2-cation-layer unsupported (001) slab of anatase TiO2 (space group I41/amd), bare | r2SCAN+rVV10 (remark: not checked against measurements) | tensile (+) or compressive (−) surface stress along the cell's 3.77 Å axis -0.76 N/m | surface stress perpendicular to the 3.77 Å cell edge (tensile positive) 6.43 N/m | absolute value of the shear surface stress τ_xy with x parallel to the 3.77 Å lattice vector 0.01 N/m